Computed values

Task: estimate the DFT (PBEsol) result for Hf2SnSiO8 (I-4m2).
Answer: stiffness matrix element C44 53.29 GPa, Poisson's ratio νH in the Hill approximation 0.352, longitudinal sound speed in the polycrystalline material 6.387 km/s, isotropic aggregate VS 3.051 km/s and θD from elastic constants 447.2 K

Q: What does MACE-MPA-0 (machine-learned potential) give for SnCdCu2O4 (P-3m1)?
A: The stiffness matrix element C44 is 11.66 GPa.

Task: estimate the DFT (PBE) result for rock salt lanthanum monotelluride (Fm-3m).
Answer: stiffness matrix element C44 9.34 GPa

Task: estimate the PET-OMat-S (machine-learned potential) result for Zr2InTe3 (P-3m1).
Answer: stiffness matrix element C44 30.07 GPa

Task: estimate the PET-MAD-S 1.6 (machine-learned potential) result for wurtzite indium monoarsenide.
Answer: stiffness matrix element C44 22.56 GPa, Poisson's ratio νH in the Hill approximation 0.294, Vickers hardness predicted by an empirical model 4.055 GPa, longitudinal sound speed in the polycrystalline material 4.076 km/s, isotropic aggregate VS 2.201 km/s and θD from elastic constants 239.7 K
In the lab, InAs (F-43m) shows a Poisson's ratio of 0.3, a longitudinal speed of sound of 4.35 km/s, a transverse speed of sound of 2.35 km/s and a Debye temperature of 249 K (bulk value). In the lab, InAs (sphalerite, F-43m) shows a Vickers hardness of 3.3 GPa.

Q: What does CHGNet 0.3.0 (machine-learned potential) give for Ni2SeO (P4/mmm)?
A: The stiffness matrix element C44 is 15.48 GPa and the Poisson's ratio νH in the Hill approximation is 0.360.

Q: What does PBE+U give for zinc monoselenide (I-4m2) (lattice fixed to that of MnSe)?
A: The stiffness matrix element C44 is 26.96 GPa, the Poisson's ratio νH in the Hill approximation is 0.163, the longitudinal sound speed in the polycrystalline material is 3.574 km/s, the isotropic aggregate VS is 2.267 km/s and the θD from elastic constants is 247.4 K.
As measured, unstrained ZnSe (F-43m) has a longitudinal speed of sound of 4.37 km/s and a transverse speed of sound of 2.46 km/s. As measured, unstrained ZnSe (cubic, F-43m) has a Debye temperature of 273 K (300 K). As measured, unstrained ZnSe (sphalerite, F-43m) has a Poisson's ratio of 0.28 (CVD material).

Task: estimate the MACE-MPA-0 (machine-learned potential) result for NbKO2S (P4mm).
Answer: stiffness matrix element C44 26.00 GPa, Poisson's ratio νH in the Hill approximation 0.287, longitudinal sound speed in the polycrystalline material 5.629 km/s, isotropic aggregate VS 3.076 km/s and θD from elastic constants 379.2 K